Calculated properties

rock salt LuBi, p-type carriers | HSE06 with spin–orbit coupling | S (600 K, doping 1e+18 cm⁻³): -14 uV/K | S (600 K, doping 1e+19 cm⁻³): -14 uV/K | S (600 K, doping 1e+20 cm⁻³): -13 uV/K | S (600 K, doping 1e+21 cm⁻³): -1 uV/K